Calculated properties

La6Ir2AsSe3 [#12], 193Ir Mössbauer spectrum by r2SCAN+rVV10 -> chemical isomer shift of Ir relative to iridium metal 3.79 mm/s